Si substituting for Cu at the (211) twin boundary in θ-CuAl2 (GB solute coverage = 1.36 atoms nm⁻²) was studied in r2SCAN (remark: not checked against measurements; may include another fault beside the boundary), where its energy of segregation from the same kind of site in bulk CuAl2 to the most stable site (negative if bound) equals -0.16 eV.